[r2SCAN+rVV10] Li3(TeO3)(OH) (P21/m): mean Bader effective charge Q_B of Li = 0.89 e, mean Bader effective charge Q_B of H = 0.54 e, mean Bader effective charge Q_B of Te = 2.28 e, mean Bader effective charge Q_B of O = -1.38 e
[r²SCAN] La3Co7Pd2 (R-3m): mean Bader effective charge Q_B of La = 1.23 e, mean Bader effective charge Q_B of Co = -0.34 e, mean Bader effective charge Q_B of Pd = -0.67 e
[r²SCAN] BaPdPt2Ga4 (R-3m): mean Bader effective charge Q_B of Ba = 1.24 e, mean Bader effective charge Q_B of Pd = -0.40 e, mean Bader effective charge Q_B of Pt = -1.21 e, mean Bader effective charge Q_B of Ga = 0.40 e
[r²SCAN] MgRh3B (Imm2): mean Bader effective charge Q_B of Mg = 1.60 e, mean Bader effective charge Q_B of Rh = -0.58 e, mean Bader effective charge Q_B of B = 0.13 e
[r²SCAN] Ra3Ga3NbSi2O14 (P321): mean Bader effective charge Q_B of Ra = 1.69 e, mean Bader effective charge Q_B of Ga = 1.97 e, mean Bader effective charge Q_B of Nb = 2.92 e, mean Bader effective charge Q_B of Si = 3.30 e, mean Bader effective charge Q_B of O = -1.47 e
[r²SCAN] Ba2Sr6RhPt (Fm-3m): mean Bader effective charge Q_B of Ba = 0.29 e, mean Bader effective charge Q_B of Sr = 0.95 e, mean Bader effective charge Q_B of Rh = -3.04 e, mean Bader effective charge Q_B of Pt = -2.72 e
[r²SCAN] SrLaIr (P21/m): mean Bader effective charge Q_B of Sr = 1.11 e, mean Bader effective charge Q_B of La = 1.22 e, mean Bader effective charge Q_B of Ir = -2.32 e
[r²SCAN] Y5IrAg4 (P4/mmm): mean Bader effective charge Q_B of Y = 1.62 e, mean Bader effective charge Q_B of Ir = -2.05 e, mean Bader effective charge Q_B of Ag = -1.51 e
[r²SCAN] Sc6Co5Ni (Cmmm): mean Bader effective charge Q_B of Sc = 1.44 e, mean Bader effective charge Q_B of Co = -1.42 e, mean Bader effective charge Q_B of Ni = -1.50 e
[r²SCAN] BaPtGeSi2 (I4mm): mean Bader effective charge Q_B of Ba = 1.25 e, mean Bader effective charge Q_B of Pt = -1.54 e, mean Bader effective charge Q_B of Ge = -0.39 e, mean Bader effective charge Q_B of Si = 0.34 e
[r2SCAN+rVV10] C12H12AgK5N2O22S4 (P-1): mean Bader effective charge Q_B of K = 0.89 e, mean Bader effective charge Q_B of Ag = 0.74 e, mean Bader effective charge Q_B of C = 0.15 e, mean Bader effective charge Q_B of O = -1.21 e, mean Bader effective charge Q_B of N = 0.26 e, mean Bader effective charge Q_B of H = 0.46 e
[r²SCAN] Rb2BaOsO4 (I-4): mean Bader effective charge Q_B of Rb = 0.82 e, mean Bader effective charge Q_B of Ba = 1.60 e, mean Bader effective charge Q_B of Os = 1.58 e, mean Bader effective charge Q_B of O = -1.20 e
[r²SCAN] HfTa3V8 (P3m1): mean Bader effective charge Q_B of Hf = 1.12 e, mean Bader effective charge Q_B of Ta = 0.11 e, mean Bader effective charge Q_B of V = -0.18 e
[r2SCAN+U] YMnW2O8 (P-1): mean Bader effective charge Q_B of Y = 2.30 e, mean Bader effective charge Q_B of Mn = 1.60 e, mean Bader effective charge Q_B of W = 3.00 e, mean Bader effective charge Q_B of O = -1.24 e
[r²SCAN] Sc2Cu2Ga (P4/mbm): mean Bader effective charge Q_B of Sc = 1.54 e, mean Bader effective charge Q_B of Cu = -1.17 e, mean Bader effective charge Q_B of Ga = -0.73 e
[r²SCAN] La5Sn2Si2 (Cmce): mean Bader effective charge Q_B of La = 1.34 e, mean Bader effective charge Q_B of Sn = -1.72 e, mean Bader effective charge Q_B of Si = -1.62 e